H⁺ release from aqueous [Zn(C3H3O4)(H2O)5]⁺ with elimination of H2O to form dissolved [Zn(C3H2O4)(H2O)4], ligand, in any protonation state: malonate by ωB97M-V/C-PCM//B3LYP-D4 with no outer waters and a literature proton hydration energy (remark: the same calculation in ωB97M-V/SMD missed its lab check) => dissociation constant (pKa, 25 °C) 1.2
H⁺ release from aqueous [Y(HO2)2(H2O)5]⁺ with elimination of H2O to form dissolved [Y(HO2)2(OH)(H2O)3], ligand, in any protonation state: peroxide by LC-ωPBE-D3(BJ)/SMD//B3LYP-D4 with no outer waters and a literature proton hydration energy (remark: the same calculation in ωB97M-V/SMD missed its lab check; the method's mean absolute error on like measurements is 4.1 log units) => dissociation constant (pKa, 25 °C) 10.9